DFT results

amorphous SiO$_{2}$ with a surface OH density of 4.1 nm⁻², band of the Si-O stretch of OH bonded to Si (the higher in wavenumber of 2 such; 2 modes per cell) at the reacting site after the step O-H* + SiMe3(NC4H8) → O-SiMe2(NC4H8)* + CH4, lateral cell size 1.5 nm²
functional: rev-vdW-DF2
remark: not checked against measurements; one small patch, and a learned potential made the glass; the product may have lower forms
out-of-plane IR intensity per cell: 100 km/mol